Q: What does r²SCAN+rVV10 give for the etch step (*O)SiF3 + ClF3(g) → *OClF2 + SiF4(g) (ClF3 breaking the last Si-O back bond; once the site has reacted with 1 HF) on a-SiO2 with F at an areal density of 4.1 × 10¹⁴ cm⁻² (Si site with initial Si-F bond lengths of 1.56, 1.57 and 1.57 Å and Si-O of 1.61 Å, cleavage of the 1.61 Å bond, 1.45 nm² surface cell) (remark: one patch of a glass that a learned potential made; one site of one small amorphous model; the surface is metastable, as it has a lower form; so low a frequency is only rough)?
A: The lower bound on the transition state's imaginary frequency is 61 cm-1.

Q: What does r²SCAN+rVV10 give for the reaction Si2H6(g) + H* → SiH3* + SiH4(g) (exchange with a surface group; the molecule's Si atom gives one of its own H atoms to the leaving group, and takes the surface's) at a surface Si atom on H-terminated Si(001)-(2×1) under +3.0% in-plane strain (cell cross-section 2.51 nm² parallel to the surface)?
A: The lower bound on the transition state's imaginary frequency is 63 cm-1.

Q: What does r²SCAN+rVV10 give for the etch step (*N)2(*NH)SiCl + HF(g) → (*N)2(*NH)SiF + HCl(g) (HF replacing Cl) on NH2/NH-terminated β-Si3N4(0001) (6.0 NH2/nm², 6.0 NH/nm²) (computational cell spanning 1.50 nm² in the surface plane) (remark: so low a frequency is only rough)?
A: The lower bound on the transition state's imaginary frequency is 102 cm-1.